Computed values

According to r2SCAN+rVV10, RuO4 adsorbed on a full inhibitor layer of 1,2,4-triazole (bound by triazole + NH2* → C2H2N3* + NH3; 3.4 per nm²), less one molecule per cell, on NH2/NH-terminated amorphous Si3N4 (4.3 NH2/nm², 4.3 NH/nm²) (1.16 nm² cell) (remark: one patch of a glass that a learned potential made; the slab has a lower form) has a minimum O(molecule)–H(surface) distance of 2.11 Å, a z-position of the precursor Ru relative to the top heavy atom of the undisturbed layer of -0.7 Å and a Bader net charge of the adsorbate of -0.15 e.